First-principles data

crystal & symmetry & system & theory & remark & result \\
\hline
AlLa2Si & Pmc2_1 & Pb on the Si site, 1 out of 8 & HSE & - & energy of substitution 0.30 eV \\
CoRh4Ir5 & P4/mmm & - & GGA-PBEsol & without LO-TO splitting & ω_max(Γ) 261 cm⁻¹ \\